Relaxed structures from a DFT study of these cases:
- ZrCl4 adsorbed on a full inhibitor layer of aniline (bound by aniline + OH* → C6H6N* + H2O; 4.2 per nm²) on amorphous HfO2 with 6.7 OH per nm²
- the reaction O-H* + ZrCl4 → O-ZrCl3* + HCl at a full inhibitor layer of aniline (bound by aniline + OH* → C6H6N* + H2O; 4.2 per nm²) on amorphous HfO2 with 6.7 OH per nm²
- the reaction [C6H6N]* + ZrCl4 → Cl* + [C6H6N]ZrCl3 at a full inhibitor layer of aniline (bound by aniline + OH* → C6H6N* + H2O; 4.2 per nm²) on amorphous HfO2 with 6.7 OH per nm²
- ZrCl4 adsorbed on a full inhibitor layer of aniline (bound by aniline + OH* → C6H6N* + H2O; 4.2 per nm²), less one molecule per cell, on amorphous HfO2 with 6.7 OH per nm²
- the reaction O-H* + ZrCl4 → O-ZrCl3* + HCl at a full inhibitor layer of aniline (bound by aniline + OH* → C6H6N* + H2O; 4.2 per nm²), less one molecule per cell, on amorphous HfO2 with 6.7 OH per nm²
- the reaction [C6H6N]* + ZrCl4 → Cl* + [C6H6N]ZrCl3 at a full inhibitor layer of aniline (bound by aniline + OH* → C6H6N* + H2O; 4.2 per nm²), less one molecule per cell, on amorphous HfO2 with 6.7 OH per nm²

They can include metastable forms and reference structures, such as a clean host or a free molecule. Learned potentials proposed many of the starting structures, and made any amorphous part.

A slab (C30Cl3H38Hf28N5O58Zr), relaxed in r2SCAN+rVV10 with the first 49 atoms held:
163
Lattice="11.0452 0 0 -0.3012 10.8186 0 0 0 32.5" pbc="T T F"
H 3.936 6.808 6
O 4.147 7.473 6.655
H 0.503 1.544 7.021
H 2.618 3.776 7.005
O 1.034 0.885 7.479
O 1.971 3.436 7.627
H 6.892 8.544 7.691
O 1.544 9.102 7.869
O 9.528 8.735 8.066
Hf 3.057 7.979 8.209
H 4.377 10.627 8.22
O 2.018 6.307 8.3
O 4.565 9.685 8.312
O 6.901 8.257 8.61
Hf -0.088 9.996 8.559
O 10.165 4.413 8.75
Hf 2.333 1.742 8.914
O 4.261 1.958 8.916
Hf 1.026 4.792 8.981
H 6.879 6.044 8.958
O 9.872 0.572 9.287
O 6.962 5.309 9.578
O 7.571 2.533 9.751
Hf 8.725 8.243 9.782
O 1.72 0.124 9.932
Hf 5.617 9.168 10.042
O 1.548 3.061 10.13
Hf 8.717 4.309 10.109
O 3.958 7.954 10.117
Hf 5.618 2.347 10.356
O 9.403 6.454 10.389
O 10.53 9.066 10.431
O 5.564 0.263 10.567
Hf 8.797 1.012 10.78
O 7.66 9.826 10.836
O 0.983 5.385 10.872
O 5.046 4.194 10.951
O 6.887 7.56 10.973
O 9.74 2.813 11.216
Hf 6.206 5.764 11.69
O 1.466 8.172 11.661
Hf 0.733 10.249 11.7
Hf -0.152 6.857 11.828
Hf 0.517 3.438 11.92
O 7.726 4.499 11.956
O 4.279 2.079 12.061
O 6.846 1.814 12.203
Hf 3.387 7.977 12.179
O 5.192 9.052 12.168
O 9.968 0.178 12.258
O 0.992 1.483 12.337
O 4.157 6.11 12.33
O 2.808 10.159 12.547
Hf 5.161 0.3 12.638
O 10.275 5.037 12.58
Hf 4.013 3.999 12.731
O 9.405 8.091 12.772
Hf 7.365 8.688 12.767
O 2.096 3.872 13.213
O 6.708 6.879 13.482
O 6.675 10.459 13.523
Hf 7.435 3.127 13.619
O 5.719 4.243 13.629
O 0.452 9.914 13.707
O 0.422 6.804 13.914
Hf 10.793 1.082 13.985
O 8.856 1.739 14.222
O -0.044 3.175 14.194
O 3.058 8.104 14.267
O 4.397 0.231 14.516
Hf 10.176 5.121 14.562
O 8.235 4.717 14.749
Hf 10.158 8.602 14.711
Hf 2.245 10.115 14.748
O 7.923 8.75 14.845
O 1.654 1.206 15.045
H 5.63 4.947 15.016
O 6.56 1.899 15.104
Hf 7.938 0.152 15.156
Hf 1.864 3.309 15.227
O 3.107 5.19 15.168
O 9.634 10.518 15.322
O 3.876 2.88 15.442
Hf 7.427 6.653 15.404
Hf 1.946 6.85 15.359
O 9.453 6.841 15.52
O 0.933 8.627 15.813
O 5.755 5.356 15.928
O 0.612 5.054 15.971
Hf 4.958 1.319 16.123
H 4.098 9.636 16.664
O 6.309 10.817 16.743
N 3.342 10.321 16.759
Hf 4.1 4.568 16.984
H 9.002 8.999 17.005
Cl 10.566 2.199 17.118
N 6.777 7.518 17.221
O 2.197 3.741 17.368
N 2.817 6.672 17.415
H 6.459 10.235 17.501
H 0.105 6.911 17.565
H 5.992 7.019 17.632
H 3.682 7.194 17.572
H 1.37 0.487 17.689
H 7.303 2.807 17.687
Cl 9.028 5.011 17.885
N 4.656 2.495 17.956
Zr 0.366 4.311 18.011
C 8.566 8.993 17.991
C 2.933 10.334 18.11
C 7.403 8.239 18.223
H 3.738 2.286 18.354
H 6.24 5.308 18.373
C 2.022 0.109 18.468
C 0.619 6.814 18.52
N 5.261 5.227 18.641
C 2.033 6.83 18.58
C 6.996 2.457 18.67
H 10.089 10.266 18.753
H 4.724 9.402 18.858
C 5.644 2.267 18.953
C 9.192 9.712 18.996
C 3.767 9.846 19.118
H 8.995 2.41 19.432
C 6.902 8.253 19.542
H 9.815 7 19.591
C 7.95 2.248 19.658
C -0.153 6.987 19.682
C 1.669 0.222 19.806
C 2.617 7.015 19.835
H 6.021 7.664 19.773
H 3.694 7.046 19.906
H 3.142 4.369 20.003
C 5.198 5.01 20.011
H 0.737 0.71 20.068
C 5.274 1.854 20.233
Cl 0.56 3.683 20.302
C 8.693 9.696 20.291
H 7.259 5.499 20.393
H 4.223 1.724 20.458
C 3.4 9.948 20.451
C 4.01 4.578 20.618
C 7.541 8.959 20.55
C 6.314 5.211 20.842
C 2.199 10.548 20.807
C 7.573 1.853 20.934
C 0.456 7.151 20.91
C 1.845 7.166 20.973
H 9.185 10.251 21.079
C 6.228 1.651 21.216
H 4.072 9.57 21.214
H 7.13 8.929 21.553
H 8.323 1.716 21.703
H -0.141 7.279 21.803
H 1.916 10.64 21.848
H 2.345 7.295 21.926
C 3.92 4.403 21.988
H 5.912 1.357 22.21
C 6.224 5.02 22.211
H 2.979 4.072 22.415
C 5.025 4.627 22.802
H 7.106 5.172 22.824
H 4.961 4.483 23.873

A slab (C30Cl4H39Hf28N5O58Zr), relaxed in r2SCAN+rVV10 with the first 49 atoms held:
165
Lattice="11.0452 0 0 -0.3012 10.8186 0 0 0 32.5" pbc="T T F"
H 3.936 6.808 6
O 4.147 7.473 6.655
H 0.503 1.544 7.021
H 2.618 3.776 7.005
O 1.034 0.885 7.479
O 1.971 3.436 7.627
H 6.892 8.544 7.691
O 1.544 9.102 7.869
O 9.528 8.735 8.066
Hf 3.057 7.979 8.209
H 4.377 10.627 8.22
O 2.018 6.307 8.3
O 4.565 9.685 8.312
O 6.901 8.257 8.61
Hf -0.088 9.996 8.559
O 10.165 4.413 8.75
Hf 2.333 1.742 8.914
O 4.261 1.958 8.916
Hf 1.026 4.792 8.981
H 6.879 6.044 8.958
O 9.872 0.572 9.287
O 6.962 5.309 9.578
O 7.571 2.533 9.751
Hf 8.725 8.243 9.782
O 1.72 0.124 9.932
Hf 5.617 9.168 10.042
O 1.548 3.061 10.13
Hf 8.717 4.309 10.109
O 3.958 7.954 10.117
Hf 5.618 2.347 10.356
O 9.403 6.454 10.389
O 10.53 9.066 10.431
O 5.564 0.263 10.567
Hf 8.797 1.012 10.78
O 7.66 9.826 10.836
O 0.983 5.385 10.872
O 5.046 4.194 10.951
O 6.887 7.56 10.973
O 9.74 2.813 11.216
Hf 6.206 5.764 11.69
O 1.466 8.172 11.661
Hf 0.733 10.249 11.7
Hf -0.152 6.857 11.828
Hf 0.517 3.438 11.92
O 7.726 4.499 11.956
O 4.279 2.079 12.061
O 6.846 1.814 12.203
Hf 3.387 7.977 12.179
O 5.192 9.052 12.168
O 9.968 0.188 12.257
O 1.007 1.495 12.351
O 4.174 6.124 12.355
O 10.275 5.035 12.58
O 2.789 10.182 12.56
Hf 5.163 0.297 12.65
Hf 4.047 3.95 12.813
O 9.392 8.113 12.794
Hf 7.37 8.687 12.763
O 2.074 4.042 13.159
O 6.741 6.886 13.477
O 6.701 10.458 13.521
Hf 7.474 3.154 13.574
O 5.801 4.336 13.625
O 0.434 9.917 13.723
O 0.369 6.874 13.895
Hf 10.766 1.067 13.98
O -0.057 3.147 14.185
O 8.844 1.751 14.302
O 3.005 8.098 14.262
O 4.455 0.047 14.561
Hf 10.23 5.143 14.559
Hf 10.135 8.616 14.746
O 3.861 2.811 14.803
O 8.282 4.697 14.827
Hf 2.226 10.089 14.772
O 7.919 8.741 14.892
O 6.492 1.905 14.954
H 5.692 4.964 15.02
O 1.57 1.226 15.08
Hf 1.87 3.329 15.091
Hf 7.894 0.154 15.189
O 3.231 5.235 15.224
Hf 7.479 6.66 15.394
Hf 1.876 6.826 15.357
O 9.612 10.538 15.367
O 9.495 6.821 15.584
O 0.768 5.022 15.764
O 0.944 8.629 15.834
Hf 4.856 1.498 15.926
O 5.799 5.399 15.942
O 6.51 0.162 16.73
H 7.554 3.533 16.652
N 3.118 10.686 16.849
Hf 4.113 4.906 16.985
O 2.555 3.493 17.142
H 3.877 10.037 17.072
H 0.886 0.642 17.246
N 6.948 7.383 17.287
N 2.839 6.752 17.367
H 3.525 7.508 17.433
H 9.448 8.317 17.429
H 6.29 10.423 17.526
N 5.134 2.949 17.678
C 7.57 3.312 17.709
H 6.16 6.936 17.741
H 2.247 2.922 17.862
H 9.674 3.672 17.885
H 0.754 5.196 18.027
C 2.849 0.325 18.058
C 1.522 0.768 18.113
C 7.409 8.394 18.107
C 8.735 8.846 18.052
H 4.451 2.636 18.372
C 6.384 2.988 18.369
C 8.766 3.393 18.414
C 1.928 6.946 18.451
C 0.863 6.066 18.659
C 9.186 9.847 18.898
H 10.229 10.13 18.853
H 2.903 8.721 19.146
C 6.557 9 19.056
H 4.65 0.061 19.212
C 3.625 0.425 19.224
H 5.539 8.631 19.156
C 1.024 1.363 19.27
H -0.006 1.703 19.279
Cl 4.81 5.657 19.301
C 2.06 8.055 19.28
C -0.072 6.336 19.65
C 6.43 2.731 19.742
C 8.804 3.152 19.781
H 10.132 5.666 19.779
C 8.34 10.43 19.834
C 7.023 9.99 19.913
H 5.509 2.509 20.27
H 9.73 3.248 20.338
C 1.132 8.31 20.279
C 3.11 0.989 20.383
C 1.812 1.492 20.408
C 7.626 2.814 20.437
H 9.007 0.379 20.502
C 0.049 7.459 20.46
H 6.352 10.407 20.656
H 1.262 9.182 20.911
Cl 7.754 6.218 21.058
H 10.349 7.667 21.217
H 3.725 1.043 21.275
H 1.423 1.958 21.304
H 7.639 2.629 21.506
H 2.49 5.688 21.475
Cl 4.29 8.252 21.766
Zr 5.591 6.284 22
H 0.197 5.139 22.135
C 2.312 4.857 22.153
N 4.701 4.48 22.369
C 1.012 4.538 22.518
H 5.359 3.79 22.725
C 3.39 4.115 22.661
C 0.75 3.465 23.365
C 3.116 3.021 23.496
H 10.778 3.228 23.65
C 1.812 2.702 23.841
H 3.941 2.438 23.894
Cl 6.31 6.668 24.211
H 1.627 1.858 24.495

A slab (C24Cl4H34Hf28N4O59Zr), relaxed in r2SCAN+rVV10 with the first 49 atoms held:
154
Lattice="11.0452 0 0 -0.3012 10.8186 0 0 0 30" pbc="T T F"
H 3.936 6.808 6
O 4.147 7.473 6.655
H 0.503 1.544 7.021
H 2.618 3.776 7.005
O 1.034 0.885 7.479
O 1.971 3.436 7.627
H 6.892 8.544 7.691
O 1.544 9.102 7.87
O 9.528 8.735 8.066
Hf 3.057 7.979 8.209
H 4.377 10.627 8.22
O 2.018 6.307 8.3
O 4.565 9.685 8.312
O 6.901 8.257 8.61
Hf -0.088 9.996 8.559
O 10.165 4.413 8.75
Hf 2.333 1.742 8.914
O 4.261 1.958 8.916
Hf 1.026 4.792 8.981
H 6.879 6.044 8.958
O 9.872 0.572 9.287
O 6.962 5.309 9.578
O 7.571 2.533 9.751
Hf 8.725 8.243 9.782
O 1.72 0.124 9.932
Hf 5.617 9.168 10.042
O 1.548 3.061 10.13
Hf 8.717 4.309 10.109
O 3.958 7.954 10.117
Hf 5.618 2.347 10.356
O 9.403 6.454 10.389
O 10.53 9.066 10.431
O 5.564 0.263 10.567
Hf 8.797 1.012 10.78
O 7.66 9.826 10.836
O 0.983 5.385 10.872
O 5.046 4.194 10.951
O 6.887 7.56 10.973
O 9.74 2.813 11.216
Hf 6.206 5.764 11.69
O 1.466 8.172 11.661
Hf 0.733 10.249 11.7
Hf -0.152 6.857 11.828
Hf 0.517 3.438 11.92
O 7.726 4.499 11.956
O 4.279 2.079 12.061
O 6.846 1.814 12.203
Hf 3.387 7.977 12.179
O 5.192 9.052 12.168
O 9.955 0.174 12.26
O 0.979 1.475 12.328
O 4.155 6.106 12.333
Hf 5.17 0.301 12.647
O 10.267 5.04 12.56
O 2.807 10.164 12.55
Hf 4.003 4.001 12.715
O 9.408 8.09 12.786
Hf 7.368 8.691 12.773
O 2.098 3.814 13.214
O 6.708 6.878 13.475
Hf 7.446 3.109 13.622
O 5.705 4.209 13.635
O 6.672 10.452 13.553
O 0.443 9.914 13.707
O 0.444 6.798 13.915
Hf 10.78 1.077 13.982
O 8.845 1.722 14.237
O -0.055 3.184 14.166
O 3.036 8.103 14.261
O 4.399 0.24 14.522
Hf 10.185 5.122 14.534
O 8.257 4.697 14.744
Hf 10.153 8.611 14.733
Hf 2.246 10.129 14.734
O 7.933 8.745 14.856
O 1.629 1.218 15.039
H 5.721 4.854 14.958
O 6.544 1.905 15.098
Hf 7.94 0.139 15.2
Hf 1.821 3.324 15.232
O 3.026 5.139 15.154
O 9.637 10.524 15.333
Hf 7.445 6.65 15.4
Hf 1.937 6.891 15.419
O 9.466 6.818 15.504
O 3.806 2.862 15.563
O 0.953 8.656 15.818
O 5.826 5.29 15.878
O 0.602 5.082 15.996
Hf 4.966 1.321 16.144
O 6.626 0.071 16.805
H 3.98 9.594 16.769
N 3.301 10.361 16.784
Hf 4.182 4.688 16.91
Cl 10.499 2.468 17.087
O 3.172 6.602 17.119
N 6.797 7.488 17.192
H 9.347 8.317 17.184
H 1.534 1.023 17.485
O 2.146 3.843 17.51
H 5.989 7.041 17.629
H 6.412 10.3 17.58
C 8.713 8.82 17.902
N 4.742 2.546 17.97
H 7.39 2.764 18.016
Zr 0.1 4.744 18.036
H 3.095 7.036 17.978
H 2.221 3.105 18.133
Cl 8.793 5.172 18.081
C 7.391 8.378 18.067
C 2.701 10.392 18.062
C 1.961 0.471 18.314
H 3.815 2.255 18.286
H 6.071 5.002 18.637
Cl 0.56 7.035 18.558
H 10.312 10.049 18.577
N 5.11 5.347 18.661
C 9.281 9.763 18.742
H 3.928 8.857 18.921
C 6.95 2.607 18.997
C 5.571 2.452 19.119
C 3.141 9.578 19.107
C 6.69 8.902 19.173
H 5.708 8.51 19.399
C 1.41 0.575 19.586
H 0.588 1.26 19.747
H 2.709 5.769 19.73
C 8.556 10.303 19.797
C 4.852 5.805 19.943
H 8.825 2.743 20.017
C 7.26 9.848 20.016
C 7.756 2.595 20.127
Cl 0.556 3.897 20.221
C 5.016 2.246 20.385
C 3.538 6.011 20.383
C 2.597 9.692 20.379
H 9.3 0.223 20.451
H 3.941 2.125 20.487
H 6.921 5.893 20.532
C 1.584 10.61 20.63
H 6.679 10.233 20.847
C 5.896 6.055 20.851
H 2.968 9.049 21.168
C 7.204 2.403 21.386
C 5.83 2.218 21.507
H 1.154 10.697 21.62
C 3.275 6.452 21.672
H 2.243 6.579 21.983
C 5.626 6.498 22.135
H 7.836 2.402 22.266
H 5.383 2.072 22.484
C 4.314 6.705 22.559
H 6.45 6.681 22.815
H 4.11 7.04 23.568

A slab (C24Cl4H34Hf28N4O59Zr), relaxed in r2SCAN+rVV10 with the first 49 atoms held:
154
Lattice="11.0452 0 0 -0.3012 10.8186 0 0 0 30" pbc="T T F"
H 3.936 6.808 6
O 4.147 7.473 6.655
H 0.503 1.544 7.021
H 2.618 3.776 7.005
O 1.034 0.885 7.479
O 1.971 3.436 7.627
H 6.892 8.544 7.691
O 1.544 9.102 7.87
O 9.528 8.735 8.066
Hf 3.057 7.979 8.209
H 4.377 10.627 8.22
O 2.018 6.307 8.3
O 4.565 9.685 8.312
O 6.901 8.257 8.61
Hf -0.088 9.996 8.559
O 10.165 4.413 8.75
Hf 2.333 1.742 8.914
O 4.261 1.958 8.916
Hf 1.026 4.792 8.981
H 6.879 6.044 8.958
O 9.872 0.572 9.287
O 6.962 5.309 9.578
O 7.571 2.533 9.751
Hf 8.725 8.243 9.782
O 1.72 0.124 9.932
Hf 5.617 9.168 10.042
O 1.548 3.061 10.13
Hf 8.717 4.309 10.109
O 3.958 7.954 10.117
Hf 5.618 2.347 10.356
O 9.403 6.454 10.389
O 10.53 9.066 10.431
O 5.564 0.263 10.567
Hf 8.797 1.012 10.78
O 7.66 9.826 10.836
O 0.983 5.385 10.872
O 5.046 4.194 10.951
O 6.887 7.56 10.973
O 9.74 2.813 11.216
Hf 6.206 5.764 11.69
O 1.466 8.172 11.661
Hf 0.733 10.249 11.7
Hf -0.152 6.857 11.828
Hf 0.517 3.438 11.92
O 7.726 4.499 11.956
O 4.279 2.079 12.061
O 6.846 1.814 12.203
Hf 3.387 7.977 12.179
O 5.192 9.052 12.168
O 9.955 0.174 12.26
O 0.978 1.475 12.329
O 4.156 6.105 12.334
Hf 5.169 0.301 12.647
O 10.266 5.039 12.559
O 2.807 10.164 12.552
Hf 4.003 4.001 12.714
O 9.408 8.09 12.786
Hf 7.368 8.69 12.773
O 2.098 3.811 13.219
O 6.708 6.876 13.475
Hf 7.443 3.109 13.622
O 5.702 4.205 13.639
O 6.671 10.451 13.554
O 0.443 9.912 13.707
O 0.445 6.796 13.915
Hf 10.778 1.076 13.982
O 8.844 1.723 14.239
O -0.057 3.183 14.168
O 3.039 8.102 14.26
O 4.398 0.242 14.523
Hf 10.184 5.12 14.534
O 8.256 4.698 14.742
Hf 10.154 8.61 14.734
Hf 2.245 10.129 14.733
O 7.932 8.742 14.857
O 1.63 1.215 15.038
H 5.717 4.856 14.957
O 6.541 1.904 15.095
Hf 7.939 0.139 15.2
Hf 1.82 3.32 15.234
O 3.027 5.137 15.156
O 9.636 10.522 15.331
Hf 7.445 6.652 15.401
Hf 1.939 6.889 15.415
O 9.467 6.817 15.503
O 3.802 2.861 15.572
O 0.952 8.652 15.818
O 5.823 5.295 15.877
O 0.601 5.08 15.999
Hf 4.968 1.321 16.146
O 6.631 0.08 16.811
H 3.987 9.59 16.757
N 3.306 10.355 16.783
Hf 4.18 4.687 16.912
Cl 10.516 2.457 17.085
O 3.16 6.598 17.124
N 6.802 7.494 17.198
H 9.355 8.312 17.186
H 1.561 1.031 17.522
O 2.148 3.851 17.521
H 5.989 7.057 17.634
H 6.42 10.318 17.594
C 8.721 8.826 17.897
N 4.74 2.547 17.974
Zr 0.1 4.74 18.037
H 3.075 7.034 17.981
H 7.389 2.763 18.051
Cl 8.789 5.155 18.068
C 7.397 8.388 18.067
C 2.713 10.37 18.063
H 2.231 3.121 18.153
C 1.985 0.457 18.338
H 3.812 2.245 18.278
H 6.093 5.04 18.62
Cl 0.552 7.024 18.581
H 10.321 10.063 18.556
N 5.123 5.356 18.655
C 9.29 9.779 18.726
H 3.927 8.805 18.886
C 6.936 2.613 19.027
C 5.556 2.457 19.132
C 3.149 9.532 19.091
C 6.698 8.927 19.168
H 5.712 8.545 19.397
C 1.442 0.543 19.615
H 2.717 5.695 19.734
H 0.631 1.237 19.795
C 8.566 10.334 19.773
C 4.858 5.796 19.94
C 7.27 9.883 19.998
H 8.797 2.765 20.07
C 7.728 2.612 20.168
Cl 0.541 3.876 20.221
H 9.309 0.265 20.416
C 4.986 2.253 20.391
C 3.539 5.956 20.388
C 2.615 9.629 20.368
H 3.91 2.128 20.48
H 6.927 5.954 20.52
C 1.614 10.553 20.642
C 5.898 6.077 20.845
H 6.689 10.282 20.823
H 2.982 8.966 21.143
C 7.159 2.424 21.421
C 5.785 2.232 21.524
H 1.191 10.628 21.636
C 3.268 6.377 21.682
H 2.234 6.469 21.997
C 5.619 6.499 22.134
H 7.779 2.432 22.309
H 5.325 2.087 22.495
C 4.303 6.657 22.566
H 6.44 6.704 22.812
H 4.092 6.978 23.579

A slab (C24Cl4H34Hf28N4O59Zr), relaxed in r2SCAN+rVV10 with the first 49 atoms held:
154
Lattice="11.0452 0 0 -0.3012 10.8186 0 0 0 30" pbc="T T F"
H 3.936 6.808 6
O 4.147 7.473 6.655
H 0.503 1.544 7.021
H 2.618 3.776 7.005
O 1.034 0.885 7.479
O 1.971 3.436 7.627
H 6.892 8.544 7.691
O 1.544 9.102 7.87
O 9.528 8.735 8.066
Hf 3.057 7.979 8.209
H 4.377 10.627 8.22
O 2.018 6.307 8.3
O 4.565 9.685 8.312
O 6.901 8.257 8.61
Hf -0.088 9.996 8.559
O 10.165 4.413 8.75
Hf 2.333 1.742 8.914
O 4.261 1.958 8.916
Hf 1.026 4.792 8.981
H 6.879 6.044 8.958
O 9.872 0.572 9.287
O 6.962 5.309 9.578
O 7.571 2.533 9.751
Hf 8.725 8.243 9.782
O 1.72 0.124 9.932
Hf 5.617 9.168 10.042
O 1.548 3.061 10.13
Hf 8.717 4.309 10.109
O 3.958 7.954 10.117
Hf 5.618 2.347 10.356
O 9.403 6.454 10.389
O 10.53 9.066 10.431
O 5.564 0.263 10.567
Hf 8.797 1.012 10.78
O 7.66 9.826 10.836
O 0.983 5.385 10.872
O 5.046 4.194 10.951
O 6.887 7.56 10.973
O 9.74 2.813 11.216
Hf 6.206 5.764 11.69
O 1.466 8.172 11.661
Hf 0.733 10.249 11.7
Hf -0.152 6.857 11.828
Hf 0.517 3.438 11.92
O 7.726 4.499 11.956
O 4.279 2.079 12.061
O 6.846 1.814 12.203
Hf 3.387 7.977 12.179
O 5.192 9.052 12.168
O 9.959 0.175 12.264
O 0.979 1.479 12.342
O 4.151 6.11 12.33
Hf 5.165 0.302 12.643
O 10.271 5.028 12.572
O 2.803 10.171 12.551
Hf 4.006 4.001 12.739
O 9.411 8.095 12.783
Hf 7.369 8.696 12.77
O 2.087 3.829 13.197
O 6.706 6.888 13.471
O 6.671 10.459 13.547
Hf 7.441 3.115 13.615
O 5.73 4.241 13.613
O 0.448 9.91 13.714
O 0.448 6.791 13.902
Hf 10.785 1.077 13.991
O 8.855 1.73 14.241
O -0.045 3.175 14.246
O 3.062 8.128 14.258
O 4.404 0.227 14.528
Hf 10.172 5.111 14.545
O 8.244 4.697 14.743
Hf 10.149 8.613 14.735
Hf 2.25 10.123 14.739
O 7.928 8.754 14.854
H 5.688 4.894 14.959
O 1.648 1.204 15.059
O 6.559 1.907 15.101
O 3.065 5.177 15.086
Hf 7.939 0.143 15.193
Hf 1.879 3.291 15.23
Hf 1.952 6.876 15.349
O 9.639 10.527 15.338
O 3.886 2.885 15.393
Hf 7.434 6.64 15.387
O 9.454 6.821 15.466
O 0.948 8.624 15.833
O 5.787 5.327 15.873
O 0.59 5.121 15.998
Hf 4.961 1.343 16.122
H 4.061 9.624 16.657
O 6.624 0.075 16.801
N 3.333 10.335 16.775
Hf 4.113 4.671 16.913
O 2.96 6.524 17.179
N 6.861 7.468 17.219
H 9.42 8.257 17.169
Cl 10.603 2.274 17.334
O 2.213 3.762 17.33
H 6.012 7.089 17.637
H 6.417 10.316 17.582
H 1.548 0.813 17.788
N 4.633 2.555 17.93
Zr 0.424 4.53 17.932
Cl 9.059 5.066 17.934
C 8.796 8.79 17.875
H 7.265 2.932 17.976
H 2.859 6.987 18.021
C 7.475 8.356 18.075
C 2.811 10.188 18.072
H 3.67 2.388 18.228
H 6.204 5.256 18.353
H 10.381 10.075 18.435
C 2.034 0.15 18.494
N 5.214 5.374 18.564
H 4.163 8.631 18.632
C 9.365 9.78 18.655
C 6.844 2.67 18.943
C 3.354 9.267 18.973
C 5.475 2.428 19.062
C 6.805 8.898 19.193
Cl 0.699 6.462 19.342
H 5.84 8.498 19.469
C 8.657 10.361 19.698
C 1.546 0.012 19.79
H 8.715 2.85 19.949
H 2.957 5.293 19.921
C 5.076 5.608 19.919
C 7.381 9.885 19.981
H 0.62 0.51 20.066
H 1.306 2.143 20.085
C 7.66 2.629 20.063
H 9.387 0.336 20.297
C 4.953 2.095 20.315
H 7.171 5.953 20.286
C 2.892 9.166 20.278
H 3.892 1.887 20.413
Cl 0.934 3.348 20.437
C 3.815 5.549 20.526
C 6.182 5.912 20.733
C 1.831 9.958 20.701
H 6.819 10.291 20.814
H 3.345 8.444 20.948
C 7.134 2.324 21.313
C 5.777 2.047 21.43
H 1.435 9.859 21.703
C 3.653 5.804 21.879
C 6.015 6.158 22.086
H 7.774 2.309 22.188
H 2.66 5.754 22.312
H 5.35 1.806 22.397
C 4.752 6.113 22.674
H 6.885 6.389 22.691
H 4.631 6.308 23.732

A slab (C24Cl3H33Hf28N4O59Zr), relaxed in r2SCAN+rVV10 with the first 49 atoms held:
152
Lattice="11.0452 0 0 -0.3012 10.8186 0 0 0 30" pbc="T T F"
H 3.936 6.808 6
O 4.147 7.473 6.655
H 0.503 1.544 7.021
H 2.618 3.776 7.005
O 1.034 0.885 7.479
O 1.971 3.436 7.627
H 6.892 8.544 7.691
O 1.544 9.102 7.87
O 9.528 8.735 8.066
Hf 3.057 7.979 8.209
H 4.377 10.627 8.22
O 2.018 6.307 8.3
O 4.565 9.685 8.312
O 6.901 8.257 8.61
Hf -0.088 9.996 8.559
O 10.165 4.413 8.75
Hf 2.333 1.742 8.914
O 4.261 1.958 8.916
Hf 1.026 4.792 8.981
H 6.879 6.044 8.958
O 9.872 0.572 9.287
O 6.962 5.309 9.578
O 7.571 2.533 9.751
Hf 8.725 8.243 9.782
O 1.72 0.124 9.932
Hf 5.617 9.168 10.042
O 1.548 3.061 10.13
Hf 8.717 4.309 10.109
O 3.958 7.954 10.117
Hf 5.618 2.347 10.356
O 9.403 6.454 10.389
O 10.53 9.066 10.431
O 5.564 0.263 10.567
Hf 8.797 1.012 10.78
O 7.66 9.826 10.836
O 0.983 5.385 10.872
O 5.046 4.194 10.951
O 6.887 7.56 10.973
O 9.74 2.813 11.216
Hf 6.206 5.764 11.69
O 1.466 8.172 11.661
Hf 0.733 10.249 11.7
Hf -0.152 6.857 11.828
Hf 0.517 3.438 11.92
O 7.726 4.499 11.956
O 4.279 2.079 12.061
O 6.846 1.814 12.203
Hf 3.387 7.977 12.179
O 5.192 9.052 12.168
O 9.971 0.178 12.249
O 1.007 1.482 12.344
O 4.161 6.115 12.327
O 2.798 10.173 12.542
Hf 5.165 0.301 12.637
O 10.282 5.037 12.602
Hf 4.035 3.992 12.766
O 9.404 8.094 12.796
Hf 7.368 8.695 12.768
O 2.093 3.946 13.175
O 6.705 6.899 13.474
Hf 7.449 3.13 13.6
O 5.767 4.297 13.609
O 6.677 10.456 13.551
O 0.439 9.9 13.717
O 0.415 6.834 13.913
Hf 10.777 1.065 13.972
O 8.854 1.737 14.248
O -0.035 3.145 14.175
O 3.033 8.132 14.26
O 4.4 0.2 14.514
Hf 10.169 5.069 14.586
O 8.219 4.725 14.74
Hf 10.141 8.6 14.747
Hf 2.24 10.105 14.74
O 7.934 8.743 14.864
H 5.736 4.909 14.999
O 1.601 1.212 15.089
O 6.548 1.927 15.065
Hf 1.89 3.279 15.14
O 3.191 5.307 15.123
Hf 7.932 0.156 15.196
O 3.907 2.908 15.172
Hf 1.884 6.862 15.345
O 9.634 10.533 15.331
Hf 7.449 6.657 15.385
O 9.471 6.791 15.553
O 0.722 5.093 15.845
O 0.958 8.634 15.847
O 5.837 5.319 15.926
Hf 4.932 1.387 16.057
H 4.047 9.69 16.615
O 6.569 0.124 16.76
N 3.311 10.388 16.76
Hf 4.098 4.68 16.871
Cl 9.828 3.432 17.085
O 2.261 3.601 17.185
H 9.456 8.425 17.179
N 6.963 7.461 17.268
O 2.46 6.217 17.416
H 6.067 7.166 17.65
H 6.342 10.392 17.565
N 4.661 2.644 17.85
H 7.229 3.313 17.818
C 8.786 8.98 17.823
H 1.77 1.046 18.017
Zr 0.728 4.691 17.953
C 7.494 8.477 18.042
C 2.784 10.16 18.048
H 2.562 6.881 18.119
H 3.726 2.42 18.198
H 10.281 10.416 18.3
H 3.97 8.403 18.394
H 5.991 5.53 18.473
C 9.278 10.073 18.519
C 2.14 0.207 18.601
N 4.977 5.561 18.556
C 6.87 3.035 18.805
C 3.22 9.071 18.813
Cl -0.137 6.703 18.908
C 5.546 2.628 18.962
C 6.751 9.095 19.073
H 5.773 8.704 19.328
C 8.513 10.698 19.496
H 2.739 4.755 19.73
H 8.731 3.455 19.773
C 7.255 10.179 19.784
C 7.708 3.124 19.907
Cl 0.569 3.338 19.941
C 4.645 5.732 19.892
C 1.367 10.81 19.891
H 9.192 0.743 20.028
C 2.754 8.866 20.105
C 5.084 2.27 20.23
H 0.935 0.675 20.301
H 4.054 1.95 20.355
C 3.4 5.318 20.38
H 6.536 6.586 20.471
C 1.818 9.738 20.649
H 6.643 10.635 20.555
H 3.122 8.027 20.683
C 5.548 6.295 20.811
C 7.243 2.789 21.174
C 5.932 2.353 21.327
C 3.035 5.503 21.703
H 1.443 9.578 21.652
H 7.898 2.87 22.033
H 2.06 5.162 22.033
C 5.187 6.469 22.137
H 5.555 2.091 22.309
C 3.925 6.092 22.594
H 5.902 6.906 22.825
H 3.651 6.236 23.631
